Q: What does r2SCAN give for La2Pd4AuZn3 (space group P-4m2)?
A: The Au 5d orbital occupancy per atom is 9.7, the gold 5d band centre (filled states only, Fermi level at zero) is -4.64 eV, the Zn 3d orbital occupancy per atom is 10 and the zinc 3d band centre (filled states only, Fermi level at zero) is -7.32 eV.